Simulation summary

Within PBE, Ge2N2O (Imm2) (-1.5% strain applied along the [010] axis) is found to have a unit-cell parameter a of 3.099 Å, a unit cell dimension b of 9.189 Å, a c-axis length of 4.963 Å, a crystallographic density D_x of 4.448 g cm⁻³, a mean NN distance of 1.806 Å and a minimum first-shell distance around Ge of 1.779 Å. Within PBE+U, Pb4V3O13Se (R3m) is found to have a unit-cell parameter a of 7.262 Å and a c-axis length of 17.87 Å. Within PBEsol, Mg14LiSbO16 (P4/mmm) (biaxially strained by +1.5% in the (110) plane) is found to have a unit-cell parameter a of 8.586 Å, a c-axis length of 4.346 Å, a crystallographic density D_x of 3.759 g cm⁻³, a mean NN distance of 2.071 Å, a minimum first-shell distance around Sb of 2.173 Å and a first-shell Sb bond distance (max.) of 2.245 Å. AlNi7FePr3 (P63/mmc) was studied in PBE, where its unit-cell parameter a equals 5.192 Å and its c-axis length equals 16.34 Å. ZnSiO3 (R32) (+1.2% uniaxial strain along [0001]) was studied in PBE, where its unit-cell parameter a equals 4.959 Å, its c-axis length equals 13.05 Å, its crystallographic density D_x equals 5.071 g cm⁻³, its mean NN distance equals 1.857 Å, its minimum first-shell distance around Si equals 1.806 Å and its first-shell Si bond distance (max.) equals 1.868 Å. Experimentally, unstrained ZnSiO3 (ilmenite, R-3) has a density of 5.253 g/cm³ (X-ray density, powder X-ray diffraction). FeTe (Cmme) was studied in rev-vdW-DF2, where its unit-cell parameter a equals 5.185 Å, its unit cell dimension b equals 5.364 Å, its c-axis length equals 6.278 Å, its crystallographic density D_x equals 6.978 g cm⁻³, its mean NN distance equals 2.532 Å and its minimum first-shell distance around Te equals 2.532 Å. Measurements on FeTe (tetragonal, P4/nmm) find a density of 6.8 g/cm³ (298 K). AlGaInN3 (Cm) (+1% strain applied along the [100] axis) was studied in PBE, where its unit-cell parameter a equals 12.23 Å, its unit cell dimension b equals 3.288 Å, its c-axis length equals 7.890 Å, its crystallographic density D_x equals 5.498 g cm⁻³, its mean NN distance equals 1.973 Å and its minimum first-shell distance around Ga equals 1.967 Å. Ni4GeSi (P-6m2) was studied in PBEsol, where its unit-cell parameter a equals 3.923 Å, its c-axis length equals 4.968 Å, its crystallographic density D_x equals 8.415 g cm⁻³, its mean NN distance equals 2.324 Å, its minimum first-shell distance around Ge equals 2.265 Å and its first-shell Ge bond distance (max.) equals 2.593 Å.